First-principles data

We ran MACE-MPA-0 (machine-learned potential) on Cd3ZnSe3Te (Cm) (+1.5% uniaxial strain along [100]) and found that its energy relative to the unstrained cell is 0.924 meV/atom and its uniaxial stress, positive in tension is 0.661 GPa.